Calculated properties

Compound & Space group & Theory & Remark & Formation energy from the elements [eV per atom] \\
\hline
CoNi7 & P-6m2 & DFT (PBEsol) & - & 0.02 \\
tetragonal AlCo₄GaTi₂ & P4/mmm & OFR2 & doubtful: it includes the strain energy of another functional's geometry & -0.51 \\
hexagonal SiTiZr & P6̄2m & r2SCAN meta-GGA & - & -0.85 \\
tetragonal HfN₂OTi & I4mm & DFT-LDA & doubtful: it includes the strain energy of another functional's geometry & -2.42 \\